| Compound | Symmetry | Case | Functional | Remark | Result |
|---|---|---|---|---|---|
| m-hafnium dioxide | - | interstitial Mn atom | r2SCAN with HSE06 band edges | a lower state may be missing; less sure for a partly filled d or f shell; an unsure finite-size correction; the carriers may be the host's own; a charge may not be stable; the host's gap may be too narrow | transition level above valence band (+4/+3) 0.49 eV; transition level below conduction band (+4/+3) 5.20 eV |
| 4H-SiC | P63mc | interstitial Ta, net spin 0 μB at charge +1 and 1 μB at charge 0 | DFT-r2SCAN | this method missed its lab check | transition level above valence band (+1/0) 1.96 eV; transition level below conduction band (+1/0) 0.64 eV |